Calculated properties

When LaAu2Ge2 (space group P4/nmm, no. 129) is calculated with r2SCAN meta-GGA, the occupation n_5d per La atom is 2.1, the La 5d-band center vs. EF (occupied states) is -2.73 eV, the occupation n_4f per La atom is 0.2, the La 4f-band center vs. EF (occupied states) is -1.90 eV, the occupation n_5d per Au atom is 9.5 and the Au 5d-band center vs. EF (occupied states) is -5.38 eV.

We ran r2SCAN meta-GGA on Pd5Sn (space group Cmme, no. 67) and found that its occupation n_4d per Pd atom is 9.4, its Pd 4d-band center vs. EF (occupied states) is -2.57 eV, its occupation n_5s per Sn atom is 1.3, its Sn 5s-band center vs. EF (occupied states) is -8.11 eV, its occupation n_5p per Sn atom is 2.5 and its Sn 5p-band center vs. EF (occupied states) is -4.13 eV.

When BiNi2Se3 (space group P-3m1, no. 164) is calculated with r2SCAN meta-GGA, the occupation n_6s per Bi atom is 1.9, the Bi 6s-band center vs. EF (occupied states) is -11.17 eV, the occupation n_6p per Bi atom is 2.8, the Bi 6p-band center vs. EF (occupied states) is -3.52 eV, the occupation n_3d per Ni atom is 8.7 and the Ni 3d-band center vs. EF (occupied states) is -2.49 eV.

When CsCuCrTeSe2 (space group P21/m, no. 11) is calculated with r²SCAN+rVV10, the occupation n_5p per Cs atom is 6.0, the Cs 5p-band center vs. EF (occupied states) is -8.92 eV, the occupation n_3d per Cu atom is 9.7, the Cu 3d-band center vs. EF (occupied states) is -2.63 eV, the occupation n_3d per Cr atom is 4.8 and the Cr 3d-band center vs. EF (occupied states) is -2.08 eV.

We ran r²SCAN+U on Ba2MnIrO6 (space group Fm-3m, no. 225) and found that its occupation n_2p per O atom is 5.1 and its occupied O 2p band center relative to the valence band maximum is -3.37 eV.

When K3ReO5 (space group P3121, no. 152) is calculated with r2SCAN meta-GGA, the occupation n_3p per K atom is 6.0, the occupied K 3p band center relative to the valence band maximum is -11.69 eV, the occupation n_5d per Re atom is 3.9, the occupied Re 5d band center relative to the valence band maximum is -4.51 eV, the occupation n_2p per O atom is 4.9 and the occupied O 2p band center relative to the valence band maximum is -1.93 eV.

When NiPd14Au (space group Amm2, no. 38) is calculated with r2SCAN meta-GGA, the occupation n_3d per Ni atom is 8.6, the Ni 3d-band center vs. EF (occupied states) is -2.44 eV, the occupation n_4d per Pd atom is 9.3, the Pd 4d-band center vs. EF (occupied states) is -2.55 eV, the occupation n_5d per Au atom is 9.7 and the Au 5d-band center vs. EF (occupied states) is -4.30 eV.

When Zr3Ti (space group P63/mmc, no. 194) is calculated with r2SCAN meta-GGA, the occupation n_4d per Zr atom is 3.2, the Zr 4d-band center vs. EF (occupied states) is -1.59 eV, the occupation n_3d per Ti atom is 2.7 and the Ti 3d-band center vs. EF (occupied states) is -1.31 eV.

When NaNiHP2O7 (space group P-1) is calculated with r²SCAN+U, the occupation n_2p per O atom is 5.1 and the occupied O 2p band center relative to the valence band maximum is -3.08 eV.

We ran r2SCAN meta-GGA on Ti4InGe7 (space group I-4m2, no. 119) and found that its occupation n_4s per Ge atom is 1.4, its Ge 4s-band center vs. EF (occupied states) is -8.91 eV, its occupation n_4p per Ge atom is 2.8 and its Ge 4p-band center vs. EF (occupied states) is -3.86 eV.

When La2YAlC (space group P4/mmm) is calculated with r2SCAN meta-GGA, the occupation n_5d per La atom is 2.0, the occupation n_4f per La atom is 0.2, the La 4f-band center vs. EF (occupied states) is -1.20 eV, the occupation n_4d per Y atom is 1.8, the occupation n_3p per Al atom is 2.5 and the Al 3p-band center vs. EF (occupied states) is -0.89 eV.

We ran r²SCAN+U on Sr2MnO4 (space group P21/c, no. 14) and found that its occupation n_3d per Mn atom is 4.9, its occupied Mn 3d band center relative to the valence band maximum is -4.22 eV, its occupation n_2p per O atom is 5.1 and its occupied O 2p band center relative to the valence band maximum is -3.23 eV.

When C7H11N3O3 (space group P-1, no. 2) is calculated with r²SCAN+rVV10, the occupation n_2p per C atom is 2.5, the occupied C 2p band center relative to the valence band maximum is -6.05 eV, the occupation n_1s per H atom is 0.5, the occupied H 1s band center relative to the valence band maximum is -6.96 eV, the occupation n_2p per O atom is 5.0 and the occupied O 2p band center relative to the valence band maximum is -4.36 eV.

When Y4BSeS2 (space group I-4m2, no. 119) is calculated with r2SCAN meta-GGA, the occupation n_4d per Y atom is 2.0, the occupation n_2p per B atom is 2.6, the B 2p-band center vs. EF (occupied states) is -1.17 eV, the occupation n_4p per Se atom is 4.6, the Se 4p-band center vs. EF (occupied states) is -5.02 eV and the occupation n_3p per S atom is 4.7.

When La2RhAl3 (space group P63/mmc) is calculated with r2SCAN meta-GGA, the occupation n_5d per La atom is 2.3, the La 5d-band center vs. EF (occupied states) is -2.24 eV, the occupation n_4f per La atom is 0.2, the La 4f-band center vs. EF (occupied states) is -1.40 eV, the occupation n_4d per Rh atom is 8.4 and the Rh 4d-band center vs. EF (occupied states) is -2.46 eV.

We ran r2SCAN meta-GGA on V2Ru3Ir3 (space group Pm, no. 6) and found that its occupation n_3d per V atom is 3.8, its V 3d-band center vs. EF (occupied states) is -2.04 eV, its occupation n_4d per Ru atom is 7.2, its Ru 4d-band center vs. EF (occupied states) is -2.95 eV, its occupation n_5d per Ir atom is 7.8 and its Ir 5d-band center vs. EF (occupied states) is -3.57 eV.

We ran r2SCAN meta-GGA on Ti6BAs2 (space group P-62m, no. 189) and found that its occupation n_4p per As atom is 3.9 and its As 4p-band center vs. EF (occupied states) is -4.21 eV.

When PbTiO3 (space group C2/m, no. 12) is calculated with r²SCAN+rVV10, the occupation n_2p per O atom is 4.9 and the occupied O 2p band center relative to the valence band maximum is -2.56 eV.

We ran r2SCAN meta-GGA on NiGeP (space group Pmn21, no. 31) and found that its occupation n_3d per Ni atom is 8.8, its Ni 3d-band center vs. EF (occupied states) is -2.97 eV, its occupation n_4s per Ge atom is 1.5, its Ge 4s-band center vs. EF (occupied states) is -8.51 eV, its occupation n_4p per Ge atom is 2.7 and its Ge 4p-band center vs. EF (occupied states) is -3.89 eV.

When Y2ZnPtO6 (space group P21/c, no. 14) is calculated with r2SCAN meta-GGA, the occupation n_4d per Y atom is 1.2, the occupied Y 4d band center relative to the valence band maximum is -3.78 eV, the occupation n_3d per Zn atom is 9.9, the occupied Zn 3d band center relative to the valence band maximum is -5.16 eV, the occupation n_5d per Pt atom is 7.7 and the occupied Pt 5d band center relative to the valence band maximum is -3.78 eV.

When Cs2ThW3O12 (space group R-3m, no. 166) is calculated with r2SCAN meta-GGA, the occupation n_5d per W atom is 3.0, the occupied W 5d band center relative to the valence band maximum is -4.47 eV, the occupation n_2p per O atom is 4.8 and the occupied O 2p band center relative to the valence band maximum is -2.49 eV.

When C16H2Br2F10N4 (space group P-1, no. 2) is calculated with r²SCAN+rVV10, the occupation n_2p per C atom is 2.2, the occupied C 2p band center relative to the valence band maximum is -5.76 eV, the occupation n_1s per H atom is 0.7, the occupied H 1s band center relative to the valence band maximum is -5.75 eV, the occupation n_2p per N atom is 3.5 and the occupied N 2p band center relative to the valence band maximum is -3.48 eV.

We ran r2SCAN meta-GGA on Hf5Ti5Sn6 (space group Amm2, no. 38) and found that its occupation n_5d per Hf atom is 3.1, its Hf 5d-band center vs. EF (occupied states) is -1.97 eV, its occupation n_3d per Ti atom is 3.0, its Ti 3d-band center vs. EF (occupied states) is -1.39 eV, its occupation n_5s per Sn atom is 1.3 and its Sn 5s-band center vs. EF (occupied states) is -8.22 eV.

We ran r2SCAN meta-GGA on BaPt2Si2 (space group Fddd, no. 70) and found that its occupation n_5p per Ba atom is 6.0, its Ba 5p-band center vs. EF (occupied states) is -13.69 eV, its occupation n_5d per Pt atom is 9.0, its Pt 5d-band center vs. EF (occupied states) is -4.35 eV, its occupation n_3p per Si atom is 3.0 and its Si 3p-band center vs. EF (occupied states) is -3.84 eV.